Calculated properties

At the CHGNet 0.3.0 (machine-learned potential) level, TaPdSi<sub>4</sub> in F222 (at p = 20 GPa) (remark: doubtful: it relaxed to a cell whose proportions differ from the given one's by over 8%) shows an atomic volume of 13.3 Å^3/atom.